theta-alumina, (001) facet, d_slab = 16.5 Å | DFT (r2SCAN) | surface energy per unit area: 1.73 J m⁻² [expt.: Al2O3 (phase not stated): mean surface energy 0.905 J/m² (polycrystal)]
alpha-cristobalite germanium dioxide, (100) facet, d_slab = 9.9 Å | DFT-PBEsol | surface energy per unit area: 0.46 J m⁻²
GeTiO4 [Cmmm], (100) facet, d_slab = 6.5 Å | rigid-ion Morse (force field) | surface energy per unit area: 1.71 J m⁻²
CoNiSi2 [Pmn21], (100) facet, d_slab = 9.4 Å | DFT (LDA) (remark: doubtful: it includes the strain energy of another functional's geometry) | surface energy per unit area: 2.55 J m⁻²
Cd3SSeTe [Cm], (010) facet, d_slab = 4.3 Å | AM05 | surface energy per unit area: 0.24 J m⁻²
WRuN [P4/nmm], (100) facet, d_slab = 4.2 Å | DFT-PBE | surface energy per unit area: 2.11 J m⁻²
orthorhombic PtSi [Pnma], (001) surface, 5.9 Å film | PET-OMAD-S (machine-learned potential) | surface energy per unit area: 1.62 J m⁻²
cupric oxide (CuO) [P42/mmc], (101) facet, d_slab = 10.1 Å | DFT-PBE | surface energy per unit area: 0.65 J m⁻²
ZrCuInBi [P4/nmm], (100) surface, 4.2 Å film | PW91 (remark: doubtful: it includes the strain energy of another functional's geometry) | surface energy per unit area: 0.53 J m⁻²
NiCu4 [C2/m], (100) facet, d_slab = 3.6 Å | DFT (r2SCAN) (remark: doubtful: it includes the strain energy of another functional's geometry) | surface energy per unit area: 1.89 J m⁻²
Pb3C2Ge [P3m1], (11-20) surface, 7.8 Å film | PET-MAD-S 1.6 (machine-learned potential) | surface energy per unit area: 0.67 J m⁻²
tetragonal thallium monoselenide [I4/mcm], (101) facet, d_slab = 8.1 Å | MACE-MPA-0 (machine-learned potential) | surface energy per unit area: 0.27 J m⁻²
VNbC2 [P-6m2], (11-20) facet, d_slab = 7.6 Å | PET-OMat-S (machine-learned potential) | surface energy per unit area: 2.76 J m⁻²
GaBP2 [P3m1], (11-20) facet, d_slab = 5.2 Å | DFT-PBEsol | surface energy per unit area: 0.79 J m⁻²
NbNiAl2 [I-4m2], (100) facet, d_slab = 3.8 Å | PET-OMat-S (machine-learned potential) | surface energy per unit area: 1.64 J m⁻²
hcp cadmium [P63/mmc], (0001) facet, d_slab = 7.9 Å | DFT-PBE | surface energy per unit area: 0.26 J m⁻² [expt.: Cd (phase not stated): mean surface energy 0.67 J/m² (573 K)]
TiMo [Cmmm], (010) facet, d_slab = 11.7 Å | EAM (force field) | surface energy per unit area: 1.76 J m⁻²
krutaite (copper diselenide), (001) facet, d_slab = 6.1 Å | PET-OMat-S (machine-learned potential) | surface energy per unit area: 0.11 J m⁻²
GaAlPSb [P3m1], (11-20) facet, d_slab = 8.2 Å | DFT-PBE (remark: doubtful: it includes the strain energy of another functional's geometry) | surface energy per unit area: 0.41 J m⁻²
Y2Sc3N5 [Immm], (010) facet, d_slab = 9.3 Å | DFT-PBE (remark: doubtful: it includes the strain energy of another functional's geometry) | surface energy per unit area: 0.98 J m⁻²
lithium nitride hydride (Li4NH) [I41/a], (001) facet, d_slab = 7.4 Å | DFT (r2SCAN) | surface energy per unit area: 0.89 J m⁻²
TiCoSi [Pnma], (001) facet, d_slab = 10.4 Å | DFT-PBE | surface energy per unit area: 2.69 J m⁻²
FeCoNi [Imm2], (010) surface, 8.7 Å film | PW91 (remark: doubtful: it includes the strain energy of another functional's geometry) | surface energy per unit area: 2.55 J m⁻²
GaAl [Aem2], (100) facet, d_slab = 9.1 Å | DFT-PBE | surface energy per unit area: 0.61 J m⁻²